Computed values

| Crystal | Theory | Remark | Energy change of the surface reaction, each species adsorbed on its own [eV] |
|---|---|---|---|
| the reaction C2H4* → 2 CH2* on Mo(321) | rev-vdW-DF2 | not checked against measurements | 0.11 |